DFT results

Experiment gives ZnAl2O4 (Fd-3m) a density of 4.55 g/cm³ (gahnite, specific gravity of mineral). At the r²SCAN level, zinc aluminate spinel in Fd-3m, cubic shows a ρ of 4.62 g cm⁻³, a formation energy ΔE<sub>cp</sub> relative to the most competing phases of -66 meV per atom and a cohesive energy of 5.75 eV per atom.